| formula | symmetry | theory | remark | formation energy per atom [eV atom⁻¹] | observed |
|---|---|---|---|---|---|
| BP (boron phosphide) | Fmm2, No. 42 | rVV10 | - | -0.07 | BP (cubic, F-43m): formation enthalpy = -27.6 kcal/mol (298 K) |
| LiCrNbO4 | P4322 | LDA | doubtful: it includes the strain energy of another functional's geometry | -2.47 | - |
| intermetallic MnFePtPd5 | Pmmm, No. 47 | LDA | doubtful: it includes the strain energy of another functional's geometry | -0.11 | - |
| AgBiMn2O6 | Cmmm | PBE+U | - | -1.44 | - |